formula & space group & system & method & remark & result \\
\hline
adsorbed SiH2I2 on the Si-terminated (011) facet of PtSi (axes chosen so that b < a < c) & - & - & rev-vdW-DF2 & - & change in zero-point energy upon adsorption 0.01 eV; Bader net charge Q_ads 0.10 e; work function change upon adsorption at one adsorbate per 1.58 nm² -0.42 eV; largest harmonic frequency of the adsorbed species 2189 cm⁻¹ \\
Ta(CH3CH(CH2)CH3)F4* → TaF4* + CH3CH(CH2)CH3* on the Al-terminated Al3Ta(110) surface & - & - & harmonic transition-state theory on r²SCAN+rVV10//rev-vdW-DF2 & the same calculation in rev-vdW-DF2 missed its lab check on barriers; the barrier may be too low, as DFT didn't follow the whole path & log10 of the rate constant of the forward reaction in s⁻¹ at 200 °C 5.7; log10 of the rate constant of the forward reaction in s⁻¹ at 300 °C 7.0; log10 of the rate constant of the forward reaction in s⁻¹ at 400 °C 7.9; log10(k_rev/s⁻¹) at 300 °C, per site at unit coverages 5.9 \\
dissociative attachment process e + HfI2 → I⁻ + HfI in the gas phase & - & - & r²SCAN-D4//ωB97X-D3(BJ) & not checked against measurements & thermochemical threshold at 0 K 0.96 eV \\
the gas-phase dissociation SiMe2(NMe2)2 → SiMe2(NMe2) + NMe2 & - & - & CCSD(T)//ωB97X-D3(BJ) & not checked against measurements & BDE(0 K) 4.16 eV \\
a-WO3 surface (4.1 OH nm⁻²) representing the native oxide of tungsten & - & reaction [C4H9S]* + MoO2Cl2 → Cl* + [C4H9S]MoO2Cl at a full inhibitor layer of butanethiol (bound by BuSH + OH* → C4H9S* + H2O; 4.1 per nm²), less one molecule per cell,, surface cell area 1.46 nm² & HSE06-D3(BJ)//r²SCAN+rVV10 & not checked against measurements; from a constrained structure, not a true saddle; one patch of a glass that a learned potential made & ΔE‡ relative to the separated reactants -0.21 eV; ΔE‡ (from the adsorbed state) 0.83 eV \\
(101) surface of α-cristobalite SiO2 with a single-silanol density of 4.9 nm⁻² & - & etch step (*O)GeF3 + HCl(g) → *OH + GeClF3(g) (HCl breaking the last Ge-O back bond; once the site has reacted with 2 HF; Ge in place of the reacting Si atom; the site also has a dative bond to *OH), cell area 1.63 nm² & RPBE//r²SCAN+rVV10 & not checked against measurements; a better way to the gas may need less & desorption energy E_des of the volatile product -0.04 eV \\
amorphous HfO2 with 6.7 OH per nm² & - & reaction CH3O3S* + H* → MeSO3H at a full inhibitor layer of methanesulfonic acid (bound by MeSO3H + OH* → CH3SO3* + H2O; 4.2 per nm²), 1.19 nm² cell & rev-vdW-DF2//r²SCAN+rVV10 & r2SCAN+rVV10 missed its lab check on layers' densities and losses; one patch of a glass that a learned potential made & ΔE_rxn (separated products) 2.01 eV \\
reaction ReOBr(g) + e⁻ → ReBr⁺(g) + O(g) + 2e⁻ & - & - & B2GP-PLYP-D3(BJ)//ωB97X-D3(BJ) & not checked against measurements; includes a large, rough spin-orbit shift & thermochemical threshold at 0 K 14.60 eV \\
bare Ru(0001) & - & reaction MoCl5 → MoCl4* + Cl* at a full inhibitor layer of 3-hexyne (bound by hexyne → C6H9* + ½ H2; 3.2 per nm²), 1.57 nm² cell & r²SCAN+rVV10 & not checked against measurements; an unconfirmed saddle; the adsorbed precursor is ionized, so this holds only at about one per cell & ΔE‡ (from the adsorbed state) 0.52 eV \\
O dangling bond (backed by one Si) near the interface of SiO2 on the polar faces of 4H-SiC & - & 3.3 Å inside the amorphous SiO2 layer from interface 1, which it forms with the Si face ((0001)) of 4H-SiC & DFT-r2SCAN & one site in one model; shallow levels aren't counted & most stable defect charge state at the valence-band edge of 4H-SiC 0.00 e; q(EF = EC), 4H-SiC -1 e \\
gas-phase reaction MoOCl4 + HF → MoOFCl3 + HCl & - & - & transition-state theory on ωB97M(2)//PBE0-D3(BJ) & not checked against measurements; the barrier from the reactants' complex may be much higher & log10 of the effective first-order rate constant in s⁻¹ for 100 Pa of coreactant at 200 °C 0.1; log10 of the effective first-order rate constant in s⁻¹ for 100 Pa of coreactant at 300 °C 0.6; log10 of the effective first-order rate constant in s⁻¹ for 100 Pa of coreactant at 400 °C 1.0 \\
B in place of one Si atom 4.1 Å below the Si-terminated NbSi2(10-12) surface & - & - & r²SCAN+rVV10 on rescaled rev-vdW-DF2 geometries & the same calculation in rev-vdW-DF2 missed its lab check on pure metals & E_form(B_Si) with respect to BH3(g) − 3/2 H2(g) and solid Si 0.73 eV \\
bare W(110) surface & - & tetrakis(dimethylamido)hafnium adsorbed on a full inhibitor layer of hexafluoroacetylacetone (enol) (bound by Hhfac → C5HO2F6* + ½ H2; 2.0 per nm²), surface cell area 1.48 nm² & r²SCAN+rVV10 & - & shortest H–W distance between the molecule and the surface (H in the molecule, W in the surface) 2.30 Å; precursor Hf height above the top non-hydrogen atom of the undisturbed layer 1.7 Å; net molecular charge in the adsorbed state (Bader partitioning) 0.27 e \\
magnesium- and hafnium-codoped wurtzite GaN, with 8.33% and 8.33% of cation sites occupied, respectively & - & fully relaxed, single Ga40Mg4Hf4N48 SQS & DFT (LDA) & not checked against measurements & lattice constant a 3.203 Å; cell parameter c 5.153 Å \\
surface reaction CH3CHC(O)CHCHCHCH(ads) + O(ads) → CH2CHC(O)CHCHCHCH(ads) + OH(ads) on Ni(111) & - & - & RPBE//rev-vdW-DF2 & close to its periodic image, so may depend on the cell's size & reaction barrier referenced to the separately adsorbed reactants 1.17 eV \\
HfZrO4 & Pc & Cr on Hf's site, an ordered alloy, in its lowest form at each charge & DFT-HSE06 & the supercell may bias an open shell's anisotropy; not checked against measurements & formation energy relative to the unstrained crystal at -1.5% hydrostatic volume strain, defect charge 0 -64 meV; formation energy relative to the unstrained crystal at +1.5% hydrostatic volume strain, defect charge 0 45 meV; E_form(ε_biax = -2%) − E_form(ε_biax = 0), (001) plane, q = 0 -139 meV; E_form(ε_biax = +2%) − E_form(ε_biax = 0), (001) plane, q = 0 -6 meV; ΔEf (q = 0) at -1% strain under uniaxial stress along [100] 22 meV; ΔEf (q = 0) at +1% strain under uniaxial stress along [100] -38 meV \\